DFT results

At the mTASK level, Co5 Fe3 in R-3m shows a density of states within about 0.4 eV of the Fermi level of 0.536 states/eV per atom, a spin polarisation near the Fermi level of -59.32 % and a largest spin moment on one atom of 3.162 μB.
At the BEEF-vdW level, Ge substituting for Ga in CrCo2Ga in Fm-3m (1 in 8) shows a density of states within about 0.4 eV of the Fermi level of 0.968 states/eV per atom, a spin polarisation near the Fermi level of 78.38 %, a net spin moment of the cell of 25.23 μB and a largest spin moment on one atom of 1.714 μB.
According to PBEsol, Ag2 Rh1 Zn5 in I4/mmm has a volume of 14.2 Å³/atom.
According to PBEsol, the (11-20) surface of CsCoF3 in P63/mmc (6.2 Å film) has a magnetic moment of 0.60 μB/atom.
At the r²SCAN level, the Ca3 Ga2 Ge4(010) surface in C2/m (thickness t = 6.1 Å) (remark: doubtful: the cells may differ in a second way, such as a distortion that only some of them made, so their differences needn't come from the stated change) shows a work function of 3.84 eV.
At the sX-LDA level, the (11-20) surface of B2PSb in R3m (8.6 Å film) shows an electron affinity of 4.74 eV.
At the r²SCAN level, the (0001) surface of Co4Ni3 in P63/m (9.9 Å film) (remark: doubtful) shows a spin polarisation near the Fermi level of -77.39 %.
At the PBEsol level, a neutral vacancy on the zirconium sublattice (v<sub>Zr</sub>) in Ru5 V4 Zr1 in P4/mmm (40-atom host supercell) shows a density of states within about 0.4 eV of the Fermi level of 1.200 states/eV per atom.
According to r2SCAN+rVV10, copper incorporated on the palladium sublattice (Cu<sub>Pd</sub>) (site 3 of 4) in Hf1 Pd9 Zn2 in P4/mmm (1 in every 18 substituted) has a density of states within about 0.4 eV of the Fermi level of 0.677 states/eV per atom.
At the r²SCAN level, the In2 Sn2 Sr3(010) surface in Immm (thickness t = 9.8 Å) shows a mean distance to the nearest neighbour of 3.081 Å, a distance between the film's outermost nuclei of 7.522 Å and a shortest distance between two atoms of 2.795 Å.
According to SOGGA, the Ca5 O6 Sr1(010) surface in C2/m (thickness t = 15.4 Å) has a calculated band gap of 2.25 eV.
At the PBEsol level, Au1 Ba1 O2 in C2/m shows a volume of 22.6 Å³/atom.
According to r²SCAN, Pt1 Te1 in R-3m has a density of states within about 0.4 eV of the Fermi level of 0.431 states/eV per atom.
At the OFR2 level, a neutral Sn vacancy (site 5 of 5) in Sn5Ge4Si in Cm (30-atom cell, from the pure elements) (remark: doubtful: it includes the strain energy of another functional's geometry) shows a formation energy of 2.71 eV.
According to PET-OMAD-S (machine-learned potential), Mg4Rh5Ge in P4/mmm has a volume of 14.4 Å³/atom.
At the HSE06 level, the I5 K2 Mn1(100) surface in I4mm (thickness t = 4.2 Å) shows an electron affinity of 5.52 eV.
According to PET-OMat-S (machine-learned potential), Co1 Ga1 Ru1 Zr1 in F-43m (remark: without LO-TO splitting) has a highest zone-center phonon of 216 cm-1.
According to PBEsol, lead incorporated on the silver sublattice (Pb<sub>Ag</sub>) in a sheet of AgAuCl<sub>4</sub> (silver tetrachloroaurate) (1 in every 6 substituted) has a work function of 5.75 eV.
At the PBEsol level, Ga2 N2 Nb5 Ta1 in Amm2 shows a volume of 14.2 Å³/atom.
According to HISS, CdSe (cadmium selenide) in P4<sub>2</sub>/mnm has a calculated band gap of 2.05 eV. In experiments on CdSe (P63mc), the band gap is 1.8 eV (0 K).
According to HSE06, aluminum incorporated on the tin sublattice (Al<sub>Sn</sub>) (next to 6 Pd and 3 Pt) in Pd1 Pt1 Sn1 in P-62m (1 in every 9 substituted) has a density of states within about 0.4 eV of the Fermi level of 0.208 states/eV per atom.
According to r²SCAN, In2AlPSbAs in Pm has a mean distance from As to its 4 nearest neighbours of 2.618 Å and a mean distance from Sb to its 4 nearest neighbours of 2.737 Å.
At the SevenNet-l3i5 (machine-learned potential) level, La2Rh2Au in P4/mbm shows a volume of 22.8 Å³/atom.
According to HSEsol, the (010) face of Ba<sub>2</sub>Si (dibarium silicide) in Pnma (thickness t = 7.9 Å) has an electron affinity of 2.07 eV.